DFT results

2H-WSe2 (P63/mmc), interstitial Pt
functional: HSE06
shortest Pt–Se separation, defect charge 0: 2.31 Å